Calculated properties

According to HSE06, Sn2Nb2O7 (Cmc21) has an average volume per atom of 14.1 A^3/atom.
According to HSE06, Cu2GaAlS4 (I-4) has a calculated bandgap energy of 2.65 eV.
According to r²SCAN+rVV10, Sr2DyRuO6 (C2/m) has an effective mass of electrons of 0.91 m_e.
According to GGA-PBEsol, nitrogen at an interstitial site in TiTa2C2 (C2/c) has a N binding energy (one added atom) of 3.19 eV, a volume occupied by a single inserted N atom of 0.1 Å3 and a change in total magnetic moment of the cell on adding one N atom of 0.00 μB.